DFT results

r2SCAN meta-GGA run on lutetium(III) fluoride (LuF3) (P63/m, hexagonal) finished: ρ_calc = 7.64 g/cm³, E_compound − E_competing phases = 13 meV per atom, E_coh per atom = 6.12 eV/atom; vs experimental value: LuF3 (orthorhombic, Pnma): density = 8.3 g/cm³ (298 K)